Simulation summary

- K2H2TeS (space group Cm, no. 8): DFT (r2SCAN) (remark: doubtful) energy of mixing ΔE_mix (reference states: KHTe and KHS, both in space group P1) 8.200 meV atom⁻¹